Simulation summary

Q: What does r2SCAN meta-GGA give for Sc5Se4 in I4/m?
A: The bulk modulus B is 63 GPa.

Task: estimate the strained cells' stresses (r2SCAN+rVV10) result for NbI2Br2 in Immm.
Answer: AMSET input longitudinal modulus 33 GPa